DFT results

crystal & symmetry & case & functional & remark & computed band gap [eV] & measured \\
\hline
HfZr2Se3Te3 & Cm & - & HSE06+D3(BJ) & - & 0.00 & - \\
ordered In0.75Ga0.25Te0.5Se0.5 & Pm & - & HSE06+D3 & doubtful: the cell may not be fully relaxed & 1.05 & - \\
zinc(II) selenide & Pmmn & - & DFT (LDA) & - & 1.12 & ZnSe (F-43m): band gap = 2.58 eV (298 K) \\
intermetallic CuPdCo8Ni & Cm & - & HSE03 & - & 0.00 & - \\
intermetallic ErCuAl & P-62m & - & TASK & - & 0.00 & - \\
YPdNiIn & F-43m & - & DFT-HSE06 & - & 0.00 & - \\
magnesium tin telluride Mg4SnTe5 & Imm2 & - & PBEsol0 & - & 2.35 & - \\
TiMo4S8Se2 & Cm & sheet, 1L & HSE06+D3(BJ) & - & 0.16 & - \\
NiPS & Pca21 & - & HSE12s & - & 0.00 & - \\
magnesium tin phosphide MgSnP & - & (100) film, roughly 9 angstroms thick, using the ordered phase's crystallographic axes, outermost magnesium atoms replaced by indium & DFT-PBEsol & - & 0.00 & - \\
intermetallic MoCo5 & P-62m & - & HSEsol & - & 0.00 & - \\
intermetallic Mg3Sc3Pd2Au(10-10) & P-62m & 12.4 Å thick & DFT-HSE06 & - & 0.00 & - \\
intermetallic Co3Cu2 & R-3m & - & DFT-r2SCAN & - & 0.00 & - \\
intermetallic Sc4Ru3Fe(100) & I4/mmm & 4.5 Å thick & DFT-HSE06 & - & 0.00 & - \\
VWSn & I4/mmm & - & DFT-PBEsol & - & 0.00 & - \\
CsTlTeSe2(010) & C2/m & 5.4 Å thick & DFT-HSE06 & - & 2.03 & - \\
BSi2As & I-42d & (110) surface, 3.6 Å film & DFT-PBEsol & - & 0.22 & - \\
intermetallic Ag3CuAl3(110) & I4mm & 4.2 Å thick & DFT-HSE06 & - & 0.00 & - \\
intermetallic La4Co2Sn5 & C2/m & - & DFT-HSE06 & - & 0.00 & - \\
intermetallic SrInSn4(010) & Immm & 14.0 Å thick & rVV10 & - & 0.00 & - \\
LiAuHg4In2S8 & Pm & - & r2SCAN0 & - & 2.53 & - \\
Ti2Co2Cu & P4/mbm & - & vdW-DF-cx & - & 0.00 & - \\
intermetallic Nb3Ru & Immm & - & optB88-vdW & - & 0.00 & - \\
SrCaMg5Ag & Pm & - & MS1 & - & 0.00 & - \\